First-principles data

When Sc7C2O6 (space group R-3m) is calculated with DFT (r2SCAN), the total magnetic moment per atom is 0.0 μB per atom. When a tellurium monovacancy (V_Te) in CdSiTe3 (space group C2221) is calculated with the study of a defect in DD-RSH-CAM (in r2SCAN+rVV10's lattice), the donor level below the CBM (DD-RSH-CAM) is 1.62 eV, the defect acceptor level above the VBM (DD-RSH-CAM) is 1.52 eV and the depth of the deepest anion vacancy level from the nearest band edge (DD-RSH-CAM) is 0.56 eV. We ran DFT (r2SCAN) on Lu2ZrWRu4 (space group R-3m) and found that its computed E_g is 0.0 eV. We ran DFT (r2SCAN) on HoSc3Se (space group Pbcm) (remark: 4f moments left out; the magnetic order is undecided) and found that its maximum magnetic moment on an individual atom is 0.46 μ_B, its μ_0M_s is 0.13 T, its magnitude of the spin polarization at the Fermi level is 5 % and its energy gain of the FM state over the most stable alternative spin configuration is 0.0 meV per magnetic atom. We ran r2SCAN+U on alpha-Cu(NO3)2 and found that its computed E_g is 2.1 eV. When TiNb2B6 (space group P6/mmm) is calculated with DFT (r2SCAN), the bulk modulus B_0 is 283 GPa. We ran r2SCAN+U+rVV10 on Na2Fe3O6 (space group P-1) and found that its computed E_g is 0.9 eV. When ordered Hg0.5Cd0.5Te0.2S0.8 (space group P-4) is calculated with r2SCAN+rVV10, the cell volume per atom is 27 A^3/atom.